Simulation summary

gaseous SiH(NMe2)3, name: tris(dimethylamino)silane (3DMAS) | binary-encounter-Bethe (BEB) theory on G0W0 levels//ωB97X-D3(BJ) (remark: not checked against measurements) | total electron-impact ionization cross section at 10 eV 0.737 Å² | total electron-impact ionization cross section at 12 eV 1.71 Å² | total electron-impact ionization cross section at 15 eV 4.41 Å² | total electron-impact ionization cross section at 20 eV 11.0 Å² | total electron-impact ionization cross section at 30 eV 20.5 Å² | total electron-impact ionization cross section at 50 eV 28.2 Å²
amorphous In-Ga oxide (In:Ga = 2:1), Ga atom (bonded to 5 O at 1.83 to 2.09 Å), defect-free, quenched sample 4 | HSE06 on r²SCAN geometries (remark: such values missed their lab check; a learned potential made the glass) | gallium-71 quadrupolar coupling C_Q 13.2 MHz
Si-O bond breaking by acid hydrolysis (H₃O⁺, aqueous) in the Si(OH)F₂-OSiH₃ cluster model of SiO₂, with 1 additional explicit H₂O, etchant 1 mol/L, alternative associative mechanism, not the lowest-barrier path found | DLPNO-CCSD(T)/CBS//B3LYP-D4 plus ωB97M-V/SMD solvation (remark: this method missed its lab check; with so few waters the barrier may be far off) | Gibbs free energy barrier at 25 °C (largest rise from the reactants or any preceding minimum) 106.5 kJ mol⁻¹
the aqueous cleavage of the Si-Ge bond of SiH2(GeH3)-GeH3 (a cluster model of SiGe) by water, 1 further explicit water, in pure water, direct path with no adduct | ωB97M-V/C-PCM//B3LYP-D4 (remark: this method missed its lab check; ωB97M-V's barriers for Ge and SiGe are far above those from measured etch rates) | Gibbs free energy barrier at 25 °C (largest rise from the reactants or any preceding minimum) 143.4 kJ mol⁻¹ | log10 k (Eyring, per bond, k in s⁻¹, 25 °C, pure water) -12.3
initially clean Pd(100) after adsorption of 13.2 Cl atoms per nm², in-plane supercell area: 1.21 nm2 | r²SCAN+rVV10 (remark: a rebuilt layer, which a real surface needn't reach; its electronic state is in doubt; r2SCAN+rVV10's magnetism here may be an artefact) | ⟨q_Bader⟩ before modification, lifted surface Pd bonded to 4 added Cl -0.03 e | final mean Bader charge on lifted surface Pd with 4 bonds to added Cl 0.69 e | avg. d(Pd–Pd) of intact backbonds before modification (lifted surface Pd bound to 4 added Cl) 2.751 Å | ⟨d_Pd–Pd⟩ of intact back bonds on the modified surface (lifted surface Pd bearing 4 added Cl) 2.970 Å
amorphous ternary oxide containing indium and gallium in a mole ratio of 3 to 1, In atom (bonded to 7 O; to 6 O without the defect; 3.79 Å from the defect) at an O vacancy holding one H (charge -1; as H on metal; the missing O was bonded to 2 In and 2 Ga; nearest metals Ga at 1.8 Å, In at 2.3 Å, In at 2.6 Å, Ga at 3.4 Å and Ga at 3.5 Å) | r²SCAN (remark: not checked against measurements; a learned potential made the glass; the structure isn't a minimum in HSE06; it may ionize in a larger cell; metals trap two of the electrons, and in HSE06 such forms are almost never as stable as charge +1; includes a lasting rearrangement of the glass; without the cell's charged background, about 0.2 eV higher per unit of positive charge; with the core hole its sign may differ) | initial-state In 1s binding energy relative to the average for indium in the defect-free film 0.07 eV | In 1s binding energy shift in the initial-state approximation, relative to the same atom without the defect 0.01 eV
hexagonal boron nitride, Si dopant on a B site (Si_B), expt. lattice, charge state 0, total spin 1/2, point group ≈ C3v | HSE | combined contribution of all boron atoms to the net spin magnetisation 0.10 electrons | combined contribution of all nitrogen atoms to the net spin magnetisation 0.31 electrons | combined contribution of all silicon atoms to the net spin magnetisation 0.58 electrons
Ta(CH3OH)(CH3O)3(NH) adsorbed on N-terminated ε-TaN(10-11) | rev-vdW-DF2 | net Bader charge of the adsorbate -0.52 e | adsorption-induced work function change at a coverage of one adsorbate per 1.96 nm² -0.91 eV | upper end of the adsorbate's harmonic vibrational spectrum 3245 1/cm
clean β-Si₃N₄(101̄0) surface, surface N atom (bonded to 2 Si, and to Si of the adsorbate; level with the adsorbate-free surface's top heavy atom) beside reacted SiH4 (split into SiH3 (on N) and H (on Si)), coverage = 0.76/nm2 | r²SCAN on r²SCAN+rVV10 geometries (remark: other products may be lower) | atoms-in-molecules (AIM) charge on N in the ground state -2.30 e | Bader charge on N in the core-hole state, including the charge of the hole -1.73 e
Al(CH₃)₃* → Al(CH₃)₂* + CH₃* on CH₂CHCH₂-precovered (2.9 nm⁻²) Al/Ir-terminated IrAl(110), periodic surface cell of 1.02 square nanometres | harmonic transition-state theory on optB88-vdW//rev-vdW-DF2 (remark: the same calculation in rev-vdW-DF2 missed its lab check on clean surfaces' barriers; no saddle, as the path falls straight to the products) | base-10 logarithm of the per-site reverse rate constant in s⁻¹ at 300 °C and unit coverages 5.4 | decadic logarithm of the reactive sticking coefficient at 300 °C in the absence of blocking by the layer 0.0
amorphous oxide with a metal composition of In:Ga:Zn = 3:1:1, In atom (bonded to 5 O; 2.61 Å from the defect) at an O vacancy holding two H (charge +2; as one H on metal and a hydroxyl; the missing O was bonded to 3 In and 1 Zn; nearest metals In at 2.1 Å, In at 2.2 Å, Zn at 2.7 Å, In at 2.7 Å and Zn at 2.9 Å) | HSE06 on r²SCAN geometries (remark: such values missed their lab check, which had only other elements; a learned potential made the glass) | C_Q(¹¹⁵In) -272 MHz
SiH₃SiH₂SiH₂ on Si-terminated tetragonal WSi₂(112) with 4.0 N(CH₃)₂ nm⁻² preadsorbed, periodic surface cell of 1.24 square nanometres | rev-vdW-DF2 | shortest Si(adsorbate)–Si(surface) bond length 2.37 Å | largest Si-H bond length inside the adsorbate 1.50 Å | longest intra-adsorbate Si-Si bond length 2.36 Å
gas-phase dissociation Si(OMe)2(OEt) → Si(OMe)2 + OEt | CCSD(T)//ωB97X-D3(BJ) (remark: not checked against measurements; a structure keeps a stray imaginary mode) | 0 K bond dissociation energy 2.83 eV
am-Al₂O₃ with 7.2 F per nm² of surface, ligand transfer F* + Zn(CH3)2 → CH3* + ZnF(CH3), which hands CH3 to a top Al atom (originally bonded to 2 O and 2 F), in-plane supercell area: 1.11 nm2 | ωB97M-V//r²SCAN+rVV10 (remark: not checked against measurements; one patch of a glass that a learned potential made; the surface is metastable, as it has a lower form) | energy of the most strongly bound state found relative to the separated reactants -1.17 eV | reaction energy from the deepest bound state found to the separated products 1.88 eV
amorphous ternary oxide containing indium and zinc in a mole ratio of 2 to 1, In atom (bonded to 6 O; 3.93 Å from the defect) at an O vacancy (charge 0; the missing O was bonded to 3 In; nearest metals In at 1.7 Å, In at 2.1 Å, In at 3.4 Å, In at 3.6 Å and In at 3.8 Å) | HSE06 on r²SCAN geometries (remark: such values missed their lab check, which had only other elements; a learned potential made the glass; it may ionize in a larger cell) | C_Q(¹¹⁵In) -202 MHz
interstitial H in amorphous In-Ge oxide (In:Ge = 5:1), charge -1, with H bonded to In at 1.85 Å, In at 1.98 Å, and 2.56 Å from the nearest O | r²SCAN (remark: a learned potential made the glass; this method's wavenumbers just missed their lab check) | largest harmonic wavenumber of the hydrogen vibrations 1517 1/cm | q_Bader(H) -0.44 e
an O vacancy near the interface of amorphous Y2O3 on amorphous SiO2, 3.7 Å into the amorphous Y2O3 from interface 1, at a site bonded to 3 Y | HISS (remark: one site in one model; the same calculation in HSE06 missed its lab check) | Et − Ev (+1/0), a-Y₂O₃ 4.53 eV
AlN (aluminum nitride) [F4̄3m], Sc_Al at the (111) intrinsic stacking fault, defect charge of 0 | HSE06 on r²SCAN geometries (VASP) (remark: not checked against measurements) | E_seg at the site nearest the fault plane, negative for binding -0.056 eV | segregation energy at the lowest-energy site near the fault (negative = bound) -0.092 eV
In_P near the pseudomorphic In₀.₅Ga₀.₅As/InP(001) heterointerface, 5.2 Å from the interface 1 plane, in InP, coordinated to 4 In | TASK (remark: one site in one model; not converged with the cell's size; the same calculation in HSE06 missed its lab check) | effective electron correlation energy, U_eff, of the defect in charge state +1 0.52 eV
ordered Mg₀.₂₅Zn₀.₇₅Se [P4̄3m], Y dopant on a Mg site (Y_Mg), chemically ordered alloy | DD-RSH-CAM + a hydrogenic model with r²SCAN's band mass (remark: this method missed its lab check) | (0/+) thermodynamic transition level above the valence band edge 3.34 eV | (0/+) thermodynamic transition level below the conduction band edge 0.03 eV
the reaction Mo((CH3)3CN)2(N(CH3)2)2* → Mo((CH3)3CN)(N(CH3)2)2* + (CH3)3CN* on Mo(321) precovered with 3.0 N(CH3)2 per nm², 1.67 nm² cell | optB88-vdW//rev-vdW-DF2 (remark: the same calculation in rev-vdW-DF2 missed its lab check on clean surfaces' barriers; the program warned about an electronic state; an adsorbed state may be short-lived; the saddle has no imaginary mode on a rigid slab) | energy barrier for the surface reaction from the adsorbed initial state 1.65 eV
aqueous reaction of HF with Si(NH₂)₂(OH)–NHSiH₃ (a molecular model of silicon nitride) to cleave the Si–N linkage, explicit solvation by 2 further H2O, 1 mol dm⁻³ etchant, by an associative mechanism | PBE0-D3(BJ)/SMD//B3LYP-D4 (remark: this method missed its lab check; in ωB97M-V/SMD it lies below a neighboring minimum, so is no barrier from that side) | G(TS2) − G(separated reactants) for H transfer at 25 °C -6.5 kJ mol⁻¹ | G(TS3, H transfer) − G(isolated reactants) at 25 °C -13.9 kJ mol⁻¹ | G(TS5) − G(separated reactants) for H transfer at 25 °C -19.6 kJ mol⁻¹
fluorine substituting for oxygen in amorphous indium gallium zinc oxide (In:Ga:Zn = 1:3:2), on a threefold-coordinated O site with Ga (1.86, 1.89 Å) and In (2.19 Å) neighbors in the pristine host | HSE06 (relaxed in HSE06) (remark: a learned potential made the glass; not checked against measurements; one site in one model) | Fermi level, counted upwards from the conduction band minimum, at which the ion takes two electrons and parts into a neutral O vacancy and a distant ion (charge +1) 0.39 eV
a bilayer of HfSSe (Se-Hf-S from the bottom) on GaSe with its upper layer shifted 5/6 of the cell's long diagonal from AbbA AbC stacking, sites lettered from the bottom, anions in capitals, strained to a common lattice, AbbA BcA is at 1/3 | r²SCAN+rVV10 (remark: not checked against measurements) | energy difference from the AbbA BcA-stacked bilayer 46.50 meV per unit cell | distance from the top atomic plane of the lower layer to the bottom atomic plane of the upper layer 3.588 Å | electrostatic potential difference (vacuum above minus vacuum below) 0.6 mV
the aqueous equilibrium [Ge(OH)5]⁻ + C2H6O2 ⇌ [Ge(C2H4O2)(OH)3]⁻ + 2 H2O, ligand, in any protonation state: ethylene glycol | PBE0-D3(BJ)/SMD//B3LYP-D4 with no outer waters (remark: not checked against measurements, and ωB97M-V/SMD's mean absolute error on binding constants is 9.3 log units) | decimal logarithm of the equilibrium constant K at 25 °C 3.2
monoclinic hafnium oxide, Ti–Ca complex (Ti_Hf–Ca_Hf), most stable configuration of each charge state | r²SCAN (remark: not checked against measurements) | relaxation volume in charge state -2 with the Fermi level at the valence band maximum 6.2 Å³ | relaxation volume of the defect with charge -2, electron chemical potential at the CBM 4.5 Å³ | dΔE_f/dε for (001) in-plane biaxial strain (positive in tension), q = -2, εF = 0 at the VBM -90 meV/% | strain derivative of the defect formation energy under uniaxial tension along [100], charge state -2, Fermi level at the VBM -107 meV/%
MgO [Fm-3m], Al on Mg's site next to F on O's site, in its lowest form at each charge | HSE (remark: not checked against measurements) | hydrostatic strain-induced shift in formation energy for charge state q = 0 at ΔV/V = -1.5% 160 meV | hydrostatic strain-induced shift in formation energy for charge state q = 0 at ΔV/V = +1.5% -160 meV | ΔEf at -2% biaxial strain in the (001) plane, lowest-energy defect orientation, q = 0 23 meV | ΔEf at +2% biaxial strain in the (001) plane, lowest-energy defect orientation, q = 0 -421 meV | change in defect formation energy at -1% strain under uniaxial stress along [110] for charge state 0, most favorable orientation 16 meV | change in defect formation energy at +1% strain under uniaxial stress along [110] for charge state 0, most favorable orientation -130 meV
NiSi₂ (nickel disilicide) [Fm3̄m], paired Ni and Si vacancies | r²SCAN (remark: not checked against measurements; which defect holds an off-stoichiometry is unsure) | pairing energy (energy released on pairing) for Si vacancy and Ni vacancy 0.08 eV
a-ZrO₂, one triplet O2 molecule, at one cell's bottleneck, in a ring of 4 Zr and 4 O atoms, centred 1.69 Å from the nearest atom of the undisturbed glass, closest contact O to O 2.18 Å | rev-vdW-DF2 on r²SCAN+rVV10 geometries (remark: not checked against measurements; a learned potential made the glass; bonds of the glass change; the search can miss sites where the gas takes an electron or reacts; for the intact gas, which may also react with the glass; the gas is partly an ion, which semilocal DFT favours; some of the gas's spin passes to the glass; a lower path may be missing) | gas permeation barrier, taken as the maximum insertion energy along the easiest path through the glass with respect to the free gas 3.84 eV | bottleneck energy of the easiest diffusion path through the glass, relative to the most stable site 2.96 eV
ordered Hf₀.₅Zr₀.₅O₂ [Pc], N–C complex (N_O–C_O), polar orthorhombic phase, Hf and Zr in alternate (001) planes, charge 0, spin 1/2, on the O site with 2 Hf and 2 Zr at a mean 2.19 Å and the O site with 2 Hf and 2 Zr at a mean 2.19 Å, about C1 symmetry, nucleus: Hf with 6 O at 2.02 to 2.22 Å and 1 N at 2.41 Å, 3.63 Å from the atom with the most spin | r²SCAN on HSE06 geometries | atomic spin population (Voronoi partitioning) 0.025 electrons
ordered Mg₀.₅Zn₀.₅O [Pmc2₁], F interstitial defect (Fᵢ), chemically ordered alloy | r²SCAN with HSE06 band edges (remark: a lower state may be missing) | minimum stable charge state -1 e
Si(110), with one H on each top Si atom, etch step (*Si)(*SiH)2Si• + CH3Cl(g) → (*Si)(*SiH)2SiCl + CH3(g) (the dangling bond taking Cl from CH3Cl), 1.25 nm² cell | r²SCAN+rVV10 (remark: this method missed its lab check on barriers; semilocal DFT tends to lower or remove radicals' barriers) | Ea (from the adsorbed state) 0.24 eV | relative TS energy (separated reactants = 0) 0.05 eV | reverse barrier from the adsorbed products 0.73 eV | overall reaction barrier, taken as the greatest climb from any state to a later one on the energy profile including desorption 0.24 eV